Computed values

| Crystal | Symmetry | Case | Method | Remark | Result |
|---|---|---|---|---|---|
| a-Al2O3/a-In3GaZn2O8 stack | - | O atom (bonded to 1 H at 1.00 Å, 1 Zn at 2.11 Å and 2 In at 2.17 to 2.21 Å; bonded to the added H; 7.3 Å into the amorphous In3GaZn2O8 from the interface) at an O vacancy with added 2 H (charge +2; 6.0 Å into the amorphous In3GaZn2O8 from the interface) in a stack | HSE06 ΔSCF | atoms' shifts narrowly missed their lab check; one small model of the interface; includes a wider rearrangement of the stack; the passivant doesn't stay bonded at the defect | core-level O 1s binding-energy shift (relative to the same atom without the defect) 2.84 eV |
| single Mn atom on free-standing monolayer 1H-WSe2 with a single W vacancy | - | - | RPBE on r2SCAN+rVV10 geometries | not checked against measurements; leaving the opening costs more | barrier to pass through the sheet from its deepest site 0.18 eV |
| Ag5 cluster on Pt(111) | - | adsorbed without reacting with the surface | DFT (PBEsol) | the same calculation in r2SCAN+rVV10 missed its lab check | energy of the heaped or upright form less the flat-lying form 0.67 eV |
| amorphous Ta2O5 surface with an OH density of 4.7 nm⁻² | - | reaction O-H* + MoO2Br2 → O-MoO2Br* + HBr, 1.27 nm² periodic slab model | optB88-vdW//r2SCAN+rVV10 | not checked against measurements; one patch of a glass that a learned potential made; the product isn't quite the equation's; the slab has a lower form | reaction energy (from the separated reactants to the adsorbed products) -1.15 eV; reaction energy (from the separated reactants to the separated products) -0.93 eV |
| Co | #194 | relaxed [2-1-10] tensile loading at a fixed hydrostatic pressure of 8 GPa, with the pressurized crystal as the stress and strain reference | DFT (PBEsol) | - | strain enthalpy (at 10% tensile strain) 65.2 meV/atom |
| HF adsorbed on bare monoclinic ZrO2(-111) | - | coverage 0.75 per nm², reacted: split into F (on Zr) and H (on O), 1 F-H bond opened | HSE06-D3//r2SCAN+rVV10 | not checked against measurements; other products may be lower | reactive adsorption energy from the gas (negative if exothermic) -1.93 eV |
| wurtzite GaN | P63mc | Ag on Ga's site, net spin 2 μB at charge 0 and 1 μB at charge -1 | HISS | - | mass-weighted displacement ΔQ between the charge states (0/-1) 1.43 amu^½ Å; largest displacement of an atom between the charge states (0/-1) 0.07 Å |
| (100) surface of β-ZrF4 | - | ligand transfer F* + AlCl(CH3)2 → Cl* + AlF(CH3)2, which hands Cl to a top Zr atom (originally bonded to 6 F), in-plane supercell area: 1.54 nm2 | r2SCAN+rVV10 | not checked against measurements | adsorption energy before reaction (negative if bound) -1.79 eV; reaction energy (from the separated reactants to the separated products) 0.04 eV; reaction energy (from the separated reactants to the adsorbed products, before desorption) -1.73 eV; desorption energy of the gaseous product 1.77 eV |
| B2 ScAl | Pm-3m | - | optB88-vdW//rev-vdW-DF2 | - | harmonic enthalpy of formation at 298 K -0.480 eV/atom |
| a-In-Ga-O (cation ratio In:Ga = 1:2) | - | O atom (bonded to 3 Ga; to 4 Ga without the defect; 2.96 Å from the defect) at interstitial H (charge +1; as a hydroxyl; nearest metals Ga at 2.5 Å, Ga at 2.6 Å, In at 2.7 Å, Ga at 2.7 Å and In at 2.9 Å) | DFT (r2SCAN) | such values missed their lab check; a learned potential made the glass; includes a lasting rearrangement of the glass | quadrupole coupling C_Q of ¹⁷O 4.34 MHz; field-gradient asymmetry η 0.28 |
| Mo(N(CH3)2) adsorbed on Mo/Si-terminated tetragonal MoSi2(110) | - | - | rev-vdW-DF2 | - | shortest bond from adsorbate Mo to surface Mo 2.38 Å; shortest bond from adsorbate Mo to surface Si 2.42 Å; Mo-N bond length within the adsorbate 1.97 Å; longest C-N bond length within the adsorbate 1.46 Å |
| the reaction Ru(acac)2(CO)2* → Ru(CH3C(O)CHC(CH2)O)(acac)(CO)2* + H* on Ru(10-15) | - | acac: acetylacetonate | rev-vdW-DF2 | this method missed its lab check | activation barrier from the adsorbed reactant 0.26 eV; energy of the transition state relative to the gas-phase reactant -3.11 eV |